HSE06 hybrid DFT run on monoclinic HfO2, point defect V_O, charge -1, spin 1/2, on the O site with 4 Hf at a mean 2.20 Å, about C1 symmetry, nucleus: Hf with 6 O at 2.08 to 2.26 Å, with the most spin (remark: hardly checked against measurements for such a metal; the orbital term is left out, and may be large; the isotropic part lacks core polarization) finished: ¹⁷⁷Hf principal hyperfine coupling constant (smallest in magnitude) = 1.63 MHz, intermediate-magnitude principal value of the ¹⁷⁷Hf hyperfine tensor = -14.4 MHz, hafnium-177 hyperfine interaction tensor eigenvalue farthest from zero = -22.1 MHz